{"formula": "ordered AlP0.5Sb0.5", "sg": "P3m1, trigonal", "xc": "DFT-HSE06", "calculated Eg [eV]": 0.83}